- Ta4Te3S5 (Pm): OFR2 (remark: doubtful: it includes the strain energy of another functional's geometry) ΔE$_{mix}$ vs. R3m TaS$_{2}$ and R3m TaTe$_{2}$ 7.477 meV per atom